First-principles data

CdCN2(01-12) (R-3m) grown on GeO2(110) (P4_2/mnm)
functional: r2SCAN+rVV10
work of separation: 0.95 J/m²
shortest film–substrate distance: 2.04 Å
interfacial dipole energy: -2.26 eV

TaN(10-10) (P-6m2) grown on TiW(100) (Fd-3m) [bcc (100)]
functional: r2SCAN+rVV10
work of separation: 3.34 J/m²
shortest film–substrate distance: 1.93 Å
work function difference (TaN minus TiW): 1.74 eV

V(110)/fluorite-type ThO2(110) stack
functional: r2SCAN+rVV10
remark: this method failed a lab check: a work of adhesion's change between two substrates
work of separation: 1.82 J/m²
work of adhesion (capped at twice the metal surface energy): 1.82 J/m²
contact angle θ: 112 deg

Ag(001)/ζ-Fe2N-type V2C(110) stack
functional: r2SCAN+rVV10
work of separation: 2.60 J/m²
work of adhesion (capped at twice the metal surface energy): 2.59 J/m²
contact angle θ: 0 deg
equilibrium interface separation d_eq: 1.80 Å

R3m GeTe(11-20) on P-3m1 BaMg2P2(10-11)
functional: r2SCAN+rVV10
work of separation: 0.63 J/m²
shortest film–substrate distance: 2.42 Å
interfacial dipole energy: 1.28 eV

TmMg(100) (Pm-3m) grown on K2S3(010) (Cmc2_1)
functional: r2SCAN+rVV10
remark: this method failed a lab check: work of separation
work of separation: 3.57 J/m²

Zr(0001)/anti-rutile-type Ti2N(111) stack
functional: r2SCAN+rVV10
work of separation: 3.57 J/m²
work of adhesion (capped at twice the metal surface energy): 3.57 J/m²
contact angle θ: 34 deg
equilibrium interface separation d_eq: 1.19 Å

W2B(101) (I4/mcm) grown on Sb2Te3(0001) (R-3m)
functional: r2SCAN+rVV10
remark: this method failed a lab check: work of separation
work of separation: 2.06 J/m²